Simulation summary

At the RPBE ΔSCF on r2SCAN+rVV10 geometries level, a surface Co atom (bonded to H and 9 Co; level with the adsorbate-free surface's top heavy atom; one of 2 alike) beside the adsorbed product of the step NMe2* → MeN=CH2* + H* (earlier: NMe2 is adsorbed alone) on pristine cobalt (0001) substrate (coverage 1.19 per nm²) (remark: its lab check passed, but had no case like this; its calibration, in a metal, may not carry over; the product may have lower forms; about the mean of a spin-split line) shows a core-level Co 2p3/2 binding energy (from the Fermi level, calibrated to one measured line) of 778.18 eV.

According to DD-PBE0 on HSE06 geometries, an Y–Zr defect pair (Y_La–Zr_La) in hexagonal lanthanum oxide in P-3m1 (charge 0, spin 1/2, about Cs symmetry, nucleus: La with 7 O at 2.34 to 2.77 Å, 6.46 Å from the atom with the most spin, mean of 2 alike) (remark: this charge is never the stable one; the isotropic part lacks core polarization) has an isotropic ¹³⁹La hyperfine coupling a of 16.3 MHz and an axial ¹³⁹La hyperfine coupling b (A∥ = a + 2b) of -0.28 MHz.

According to DFT (r2SCAN), the Σ9 (552)/(-1-12)[1-10] asymmetric tilt grain boundary in bcc Ta (remark: may depend on the cell's size) has a shortest Ta-Ta distance of 2.55 Å.

According to LAK on r2SCAN geometries, an O atom (bonded to 1 In and 3 Zn; 3.33 Å from the defect) at an O vacancy holding two H (charge 0; as two H on metals; the missing O was bonded to 4 Zn; nearest metals Zn at 1.9 Å, Zn at 1.9 Å, Zn at 2.3 Å, Zn at 2.4 Å and Zn at 3.1 Å) in In-Zn-O in the amorphous phase (In:Zn at. ratio 1:5) (remark: such values missed their lab check; a learned potential made the glass) has a quadrupole coupling C_Q of ¹⁷O of 1.51 MHz.